[DD-RSH-CAM] trigonal Cd6SSeTe4 (P3m1, no. 156), Sb_Te (site 3 of 4), 1 in 12 (remark: doubtful): calculated largest eigenvalue gap in the neighborhood of the Fermi level = 0.623 eV, total spin moment m_s of the cell = 0.000 μ_B, maximum local spin moment = 0.000 μ_B
[HSEsol] monoclinic Pb3Se2Te (P2/m, no. 10), V_Te^{×}, 24-atom cell: calculated largest eigenvalue gap in the neighborhood of the Fermi level = 0.457 eV, calculated energy gap between occupied and unoccupied states = 0.127 eV